CuAu-ordered GaAlAs2 (P-4m2), Rh on Ga's site, an ordered alloy, with the pure elements as reservoirs | HSE06 hybrid DFT (remark: a hybrid suits this metal reservoir poorly; not checked against measurements) | formation energy (charge -2, Fermi level at VBM): 4.45 eV
triclinic HfZrO4 (P-1), Na incorporated on the Zr sublattice, alloy with ordered site occupancies, growth conditions best suited to forming the defect, μ_Na − μ_Na(elemental) = -2.29 eV, μ_Zr − μ_Zr(elemental) = -9.04 eV | r2SCAN with HSE06 band edges + a polaron self-interaction correction (remark: not checked against measurements) | formation energy (charge -2, Fermi level at VBM): 7.45 eV
orthorhombic Si2CN4 (Aea2), Al incorporated on the Si sublattice, μ_Al − μ_Al(elemental) = -3.26 eV, μ_Si − μ_Si(elemental) = -2.98 eV | r2SCAN with HSE06 band edges (remark: the host itself is unstable; the chemical potentials are unsure; not checked against measurements) | formation energy (charge -1, Fermi level at VBM): 2.81 eV | defect formation energy at mid-gap: -0.08 eV
rhombohedral Pb2ZrTiO6 (R3m), As interstitial, chemical potentials referenced to the elemental phases | HSE06 hybrid DFT (remark: a lower state may be missing; the guest may have taken a host atom's site; not checked against measurements) | formation energy (charge -3, Fermi level at VBM): 12.93 eV
hexagonal BN, As incorporated on the B sublattice, under the most favourable growth conditions for the dopant, Δμ_As = 0 eV and Δμ_B = -1.77 eV relative to the elemental phases | r2SCAN+rVV10 with HSE06 band edges (remark: not converged with the cell's size; an unsure finite-size correction; not checked against measurements) | formation energy (charge +2, Fermi level at VBM): 2.08 eV
zinc-blende InP (F-43m), Nb on In's site, in the growth that favours it most, with chemical potentials relative to the elements of -1.54 eV for Nb and 0 eV for In | r2SCAN+rVV10 with HSE06 band edges (remark: not checked against measurements) | formation energy (charge +2, Fermi level at VBM): 1.55 eV | formation energy (charge +1, Fermi level at VBM): 1.87 eV | formation energy (charge 0, Fermi level at VBM): 2.53 eV | formation energy (charge -1, Fermi level at VBM): 4.45 eV | defect formation energy at mid-gap: 2.53 eV
rhombohedral YOF (R-3m), H on F's site, in the growth that favours it most, with chemical potentials relative to the elements of -0.75 eV for H and -5.88 eV for F | r2SCAN with HSE06 band edges (remark: not checked against measurements) | formation energy (charge +2, Fermi level at VBM): -5.99 eV | formation energy (charge 0, Fermi level at VBM): 0.10 eV | formation energy (charge -1, Fermi level at VBM): 6.19 eV | formation energy (charge -2, Fermi level at VBM): 12.47 eV | defect formation energy at mid-gap: 0.10 eV
cubic SrTiO3 (Pm-3m), Co incorporated on the Ti sublattice, under the most favourable growth conditions for the dopant, Δμ_Co = -1.92 eV and Δμ_Ti = -8.87 eV relative to the elemental phases | r2SCAN with HSE06 band edges (remark: the defect may not keep this charge in a larger cell; not checked against measurements) | formation energy (charge +3, Fermi level at VBM): -0.74 eV
zinc-blende AlP (F-43m), Ti interstitial, growth conditions chosen to minimise the dopant's formation energy, Ti chemical potential -1.31 eV referenced to the element | r2SCAN with HSE06 band edges (remark: a lower state may be missing; not checked against measurements) | formation energy (charge +2, Fermi level at VBM): 0.42 eV | formation energy (charge +1, Fermi level at VBM): 1.28 eV | defect formation energy at mid-gap: 2.42 eV
ferroelectric LiTaO3 (R3c), Zn incorporated on the Ta sublattice, under the most favourable growth conditions for the dopant, Δμ_Zn = -2.18 eV and Δμ_Ta = -8.51 eV relative to the elemental phases | r2SCAN with HSE06 band edges (remark: not checked against measurements) | formation energy (charge -3, Fermi level at VBM): 9.85 eV | defect formation energy at mid-gap: 1.69 eV
tungstenite (WS2) (P63/mmc), Cu incorporated on the W sublattice, chemical potentials referenced to the elemental phases | HSE06 hybrid DFT (remark: a lower state may be missing; a hybrid suits this metal reservoir poorly; not checked against measurements) | formation energy (charge -2, Fermi level at VBM): 7.82 eV
YAl3N4 (Cm), Ti on Y's site, an ordered alloy, in the growth that favours it most, with chemical potentials relative to the elements of -1.06 eV for Ti and -1.08 eV for Y | r2SCAN with HSE06 band edges + a polaron self-interaction correction (remark: the host itself is unstable; the chemical potentials are unsure; not checked against measurements) | formation energy (charge 0, Fermi level at VBM): -0.90 eV
cubic diamond (C), F interstitial, growth conditions chosen to minimise the dopant's formation energy, F chemical potential -2.54 eV referenced to the element | r2SCAN with HSE06 band edges (remark: a lower state may be missing; not checked against measurements) | formation energy (charge +1, Fermi level at VBM): 10.56 eV | formation energy (charge 0, Fermi level at VBM): 13.95 eV | defect formation energy at mid-gap: 13.21 eV
ferroelectric LiNbO3 (R3c), Ru incorporated on the Li sublattice, under the most favourable growth conditions for the dopant, Δμ_Ru = 0 eV and Δμ_Li = -2.89 eV relative to the elemental phases | r2SCAN with HSE06 band edges (remark: not checked against measurements) | formation energy (charge +3, Fermi level at VBM): -7.96 eV | formation energy (charge +2, Fermi level at VBM): -5.28 eV | formation energy (charge +1, Fermi level at VBM): -2.35 eV | formation energy (charge -1, Fermi level at VBM): 6.59 eV | defect formation energy at mid-gap: -0.41 eV
2H-WSe2, Ba incorporated on the W sublattice, under the most favourable growth conditions for the dopant, Δμ_Ba = -4.64 eV and Δμ_W = -1.56 eV relative to the elemental phases | r2SCAN+rVV10 with HSE06 band edges (remark: not checked against measurements) | formation energy (charge +1, Fermi level at VBM): 7.78 eV | formation energy (charge -1, Fermi level at VBM): 8.29 eV | formation energy (charge -2, Fermi level at VBM): 9.30 eV | formation energy (charge -3, Fermi level at VBM): 10.81 eV | formation energy (charge -4, Fermi level at VBM): 12.61 eV | defect formation energy at mid-gap: 7.54 eV
ZrO2 (P42/nmc), Si on O's site, in the growth that favours it most, with chemical potentials relative to the elements of -0.1 eV for Si and -4.64 eV for O | r2SCAN with HSE06 band edges (remark: not checked against measurements) | formation energy (charge -3, Fermi level at VBM): 20.63 eV | formation energy (charge -4, Fermi level at VBM): 25.84 eV